Compound; Space group; Theory; Result
Ca2GeS4; No. 40; r2SCAN meta-GGA; V/N 23.3 Å^3/atom
Zn3In3Ga8; No. 71; r2SCAN meta-GGA; "interband ε2 at 3 eV 8.6; interband ε2 at 5 eV 1.7"
La2Co2O3Se2; No. 139; r2SCAN meta-GGA; "shear modulus G 44.7 GPa; elastic modulus (E) 115 GPa; negative ratio of transverse to axial strain 0.29; crystallographic density Dx 6.53 g cm⁻³; bulk modulus B 81.9 GPa; universal anisotropy index (5G_V/GR + KV/KR − 6) 0.63"
RuSbAs; No. 31; r2SCAN shifted to the HSE06 gap; "calculated E_onset − Eg 0.44 eV; energy at which direct absorption first reaches 10 per micrometre 1.43 eV; direct absorption coefficient at 589 nm 22 per μm; η_max of an ideal 0.5 μm thick solar cell (direct transitions only) 17.4 %"
Fr3InAs2; No. 72; r2SCAN+rVV10; band center ε_4p − E_VBM of occupied As states -1.11 eV
Y2CdCl8; No. 12; r2SCAN+rVV10; "distance to the convex hull 22 meV atom⁻¹; E_coh 4.20 eV/atom; crystallographic density Dx 3.51 g cm⁻³"
BiSnSbO6; No. 163; r2SCAN shifted to the HSE06 gap; "RI (long-wavelength limit) 2.10; optical permittivity ε_opt 4.39; refractive index at a wavelength of 589 nm 2.16; Δn (long-wavelength limit) 0.023; optical anisotropy Δn (589 nm) 0.018; constringence 23"
Sr2BiGaTe5; No. 36; r2SCAN+rVV10; "stiffness matrix element C11 75.1 GPa; stiffness matrix element C12 19.6 GPa; stiffness matrix element C13 29.3 GPa; stiffness matrix element C22 49.1 GPa; stiffness matrix element C23 29.1 GPa; stiffness matrix element C33 48.2 GPa"
V2Pd6Cu; No. 69; r2SCAN meta-GGA; "slope of ln(magnetic moment) vs. ln(volume) 1.32; bulk modulus B 177 GPa"
TiRu3Be8; No. 156; r2SCAN meta-GGA; "occupation n_3d per Ti atom 2.7; DOS-weighted average of E − EF over occupied Ti 3d states -2.24 eV; occupation n_4d per Ru atom 7.1; DOS-weighted average of E − EF over occupied Ru 4d states -2.94 eV"
RbCaVF6; No. 74; r2SCAN+U; saturation magnetization 0.17 T
BaAl2Ge2O8; No. 15; r2SCAN meta-GGA; "Ba-site Vzz -7.30 ×10²¹ V/m²; barium electric field gradient (EFG) asymmetry parameter 0.68; Ba quadrupolar coupling constant CQ (absolute value) 41.7 MHz; highest Ba NQR frequency 22.4 MHz"